Calculated properties

1. CrSe3 in P21/c: r2SCAN+rVV10 formation energy from the elements -0.52 eV atom⁻¹
2. orthorhombic Sr2ScSb2 in Ibam, orthorhombic: r2SCAN+rVV10 formation energy from the elements -1.10 eV atom⁻¹
3. tetragonal SrPt2GaAl in I-4m2, tetragonal: r2SCAN formation energy from the elements -0.98 eV atom⁻¹
4. cubic Fr2RbInF6 in Fm-3m, cubic: r2SCAN formation energy from the elements -2.97 eV atom⁻¹
5. monoclinic Rb3La2YSe6 in C2/m, monoclinic: r2SCAN+rVV10 formation energy from the elements -2.07 eV atom⁻¹
6. orthorhombic NbVW in Cmme, orthorhombic: r2SCAN formation energy from the elements -0.02 eV atom⁻¹
7. tetragonal Dy2InGe2 in P4/mbm, tetragonal: r2SCAN formation energy from the elements -0.81 eV atom⁻¹
8. monoclinic SrPu4O12 in C2/m, monoclinic: r2SCAN formation energy from the elements -2.84 eV atom⁻¹